{"compound": "CuMgBa", "space_group": "P4/nmm", "system": "-2% biaxial strain in the (001) plane", "method": "PET-OMAD-S (machine-learned potential)", "energy relative to the unstrained cell [meV/atom]": 3.666, "mean in-plane stress, positive in tension [GPa]": -1.019}
{"compound": "VHgS2", "space_group": "Pmc21", "system": "spins alternating (100) planes", "method": "HSE06+D3(BJ)", "density of states within about 0.4 eV of the Fermi level [states/eV per atom]": 0.171, "largest spin moment on one atom [μB]": 1.355}
{"compound": "PbCu7", "space_group": "Fm-3m", "method": "vdW-DF2", "volume [Å³/atom]": 15}
{"compound": "HfZnN2", "space_group": "I41/amd", "method": "DFT (PBEsol)", "volume [Å³/atom]": 11}